Computed values

Formula; Symmetry; System; Functional; Chroma in the L*a*b* color space; Solar absorptivity of a planar surface [%]; Daylight transmittance at a film thickness of 10 nm [%]; Spectral width of the hyperbolic region [eV]; Difference in %R between polarizations (λ = 450 nm) [points]
HfIr₂; P6₃/mmc, No. 194; wavelength: 450, thickness: 10; DFT (PBE); 3; 36; 11; 0.00; 1